Computed values

lanthanum niobium germanide LaNb<sub>2</sub>Ge<sub>2</sub> (space group I4/mmm, No. 139)
functional: DFT (r2SCAN)
PDOS(E<sub>F</sub>) of lanthanum 5d orbitals per eV per atom of La: 0.50
PDOS(E<sub>F</sub>) of lanthanum 4f orbitals per eV per atom of La: 0.031
PDOS(E<sub>F</sub>) of niobium 4d orbitals per eV per atom of Nb: 0.45
PDOS(E<sub>F</sub>) of germanium 4s orbitals per eV per atom of Ge: 0.003
PDOS(E<sub>F</sub>) of germanium 4p orbitals per eV per atom of Ge: 0.056

anti-CdCl2-type cesium monoxide
functional: r2SCAN+rVV10
⟨q<sub>Bader</sub>⟩(Cs): 0.71 e
⟨q<sub>Bader</sub>⟩(O): -1.41 e

intermetallic Eu<sub>2</sub>ZnAl<sub>7</sub> (space group P4mm, No. 99)
functional: DFT (r2SCAN)
number of electrons in occupied 5d states per Eu atom: 1.9
E<sub>F</sub>-referenced center of mass of the occupied Eu 5d partial DOS: -2.79 eV
number of electrons in occupied 4f states per Eu atom: 6.8
E<sub>F</sub>-referenced center of mass of the occupied Eu 4f partial DOS: -0.49 eV
number of electrons in occupied 3d states per Zn atom: 9.9
E<sub>F</sub>-referenced center of mass of the occupied Zn 3d partial DOS: -7.85 eV

Ag2 Cl6 I1 (space group C2/c, No. 15)
functional: r2SCAN+rVV10
PDOS(E<sub>F</sub>) of silver 4d orbitals per eV per atom of Ag: 0.62
PDOS(E<sub>F</sub>) of iodine 5p orbitals per eV per atom of I: 0.073
PDOS(E<sub>F</sub>) of chlorine 3p orbitals per eV per atom of Cl: 0.32

tantalum chromium gallium carbide Ta<sub>3</sub>CrGa<sub>2</sub>C<sub>2</sub> (space group P3m1, No. 156)
functional: DFT (r2SCAN)
minimum chromium–carbon bond distance d<sub>min</sub>: 2.02 Å
minimum tantalum–carbon bond distance d<sub>min</sub>: 2.16 Å
minimum chromium–gallium bond distance d<sub>min</sub>: 2.73 Å
minimum tantalum–gallium bond distance d<sub>min</sub>: 2.80 Å

intermetallic Sc<sub>5</sub>IrAg<sub>4</sub> (space group P4/mmm, No. 123)
functional: DFT (r2SCAN)
formation energy: -0.43 eV atom⁻¹

silver scandium tin telluride AgScSnTe<sub>3</sub> (space group Cmcm, No. 63), Sn-119 Moessbauer spectrometry
functional: r2SCAN+rVV10
Sn Mössbauer isomer shift with respect to CaSnO<sub>3</sub> or SnO<sub>2</sub>: 3.71 mm/s
Sn quadrupole splitting: 0.36 mm/s
tin electric field gradient (V<sub>zz</sub>): -4.24 ×10²¹ V/m²
EFG asymmetry (Sn): 0.27

intermetallic Zr<sub>2</sub>Ag<sub>2</sub>Al (space group Cmmm, No. 65)
functional: DFT (r2SCAN)
number of electrons in occupied 4d states per Zr atom: 3.2
E<sub>F</sub>-referenced center of mass of the occupied Zr 4d partial DOS: -1.71 eV
number of electrons in occupied 4d states per Ag atom: 9.8
E<sub>F</sub>-referenced center of mass of the occupied Ag 4d partial DOS: -4.90 eV
number of electrons in occupied 3p states per Al atom: 2.2
E<sub>F</sub>-referenced center of mass of the occupied Al 3p partial DOS: -2.68 eV

strontium rhodium platinum boride Sr<sub>2</sub>Rh<sub>4</sub>PtB<sub>4</sub> (space group Fmmm, No. 69)
functional: DFT (r2SCAN)
maximum ρλ over the transport axes: 95.0 ×10⁻¹⁶ Ω m²

scandium telluride Sc<sub>3</sub>Te<sub>2</sub> (space group Pnma, No. 62)
functional: DFT (r2SCAN)
⟨q<sub>Bader</sub>⟩(Sc): 1.20 e
⟨q<sub>Bader</sub>⟩(Te): -1.80 e

intermetallic Hf<sub>3</sub>NiAu<sub>2</sub>Al<sub>3</sub> (space group P-62m, No. 189)
functional: DFT (r2SCAN)
⟨q<sub>Bader</sub>⟩(Hf): 1.68 e
⟨q<sub>Bader</sub>⟩(Ni): -3.07 e
⟨q<sub>Bader</sub>⟩(Au): -2.99 e
⟨q<sub>Bader</sub>⟩(Al): 1.33 e

Pd2Ag3Au2 (space group C2/m)
functional: DFT (r2SCAN)
number of electrons in occupied 4d states per Pd atom: 9.5
E<sub>F</sub>-referenced center of mass of the occupied Pd 4d partial DOS: -2.13 eV
number of electrons in occupied 4d states per Ag atom: 9.9
E<sub>F</sub>-referenced center of mass of the occupied Ag 4d partial DOS: -4.52 eV
number of electrons in occupied 5d states per Au atom: 9.8
E<sub>F</sub>-referenced center of mass of the occupied Au 5d partial DOS: -4.21 eV